DFT results

Task: estimate the DFT-r2SCAN result for NbW2Cr (space group F-43m).
Answer: volume per atom 15.3 A^3/atom

Q: What does DFT-r2SCAN give for spodiosite-type Ca$_2$(AsO$_4$)Cl?
A: The mean Bader charge on calcium atoms is 1.65 e, the mean Bader charge on arsenic atoms is 2.79 e, the mean Bader charge on oxygen atoms is -1.32 e and the mean Bader charge on chlorine atoms is -0.81 e.

Q: What does DFT-r2SCAN give for Li$_4$TiSnO$_6$ (space group C2, monoclinic)?
A: The E$_{hull}$ is 31 meV atom⁻¹, the E$_{coh}$ per atom is 5.04 eV atom⁻¹, the density ρ is 4.27 g/cm³ and the DFT+SOC formation energy is -2.433 eV atom⁻¹.

Q: What does DFT-r2SCAN give for In$_3$Ga$_2$ (space group C2/c, monoclinic)?
A: The interband contribution to ε$_2$ at 0.5 eV is 133, the interband contribution to ε$_2$ at 0.75 eV is 105, the interband contribution to ε$_2$ at 1 eV is 84, the interband contribution to ε$_2$ at 1.25 eV is 68, the interband contribution to ε$_2$ at 1.5 eV is 48 and the interband contribution to ε$_2$ at 2 eV is 25.

Task: estimate the DFT-r2SCAN result for Ca$_4$LaZn$_5$ (space group P4/mmm, tetragonal).
Answer: heat of formation -0.25 eV atom⁻¹

Task: estimate the DFT-r2SCAN result for Ti$_4$Mo$_3$ (space group C2/m, monoclinic).
Answer: μ_0M_s 0.044 T and spin polarization at the Fermi level 6 %

Q: What does r2SCAN+rVV10 give for La$_4$AsP$_2$Te (space group P2/m, monoclinic)?
A: The volume per atom is 29.5 A^3/atom.

Task: estimate the r2SCAN+rVV10 shifted to the HSE06 gap result for Cs$_2$LiP (space group Cmcm, orthorhombic).
Answer: static index of refraction (electronic only) 2.45, electronic part of the relative permittivity (ε$_{el}$) 5.98, RI at 589 nm 3.08, Δn (long-wavelength limit) 0.049, birefringence at 589 nm 0.185 and direct absorption onset at α = 1 μm⁻¹ 2.16 eV

Task: estimate the DFT-r2SCAN result for Ta$_2$Co$_3$Ru (space group P6$_3$/mmc, hexagonal).
Answer: mean Bader charge on tantalum atoms 1.07 e, mean Bader charge on cobalt atoms -0.37 e and mean Bader charge on ruthenium atoms -1.03 e

Q: What does DFT-r2SCAN give for RbCO$_2$N$_5$ (space group Cc, monoclinic)?
A: The 44 component of the elastic stiffness tensor in Voigt notation is 13.8 GPa, the 55 component of the elastic stiffness tensor in Voigt notation is 9.8 GPa, the 66 component of the elastic stiffness tensor in Voigt notation is 7.1 GPa, the 15 component of the elastic stiffness tensor in Voigt notation is 1.2 GPa, the 25 component of the elastic stiffness tensor in Voigt notation is 4.2 GPa and the 35 component of the elastic stiffness tensor in Voigt notation is 0.1 GPa.

Q: What does DFT-r2SCAN give for VFe4Ni15 (space group P4/mmm)?
A: The volume per atom is 10.9 A^3/atom.

Q: What does DFT-r2SCAN give for Ba$_2$YHfO$_6$ (space group Fm$\bar{3}$m, cubic)?
A: The magnetic moment is 0.10 μB/atom.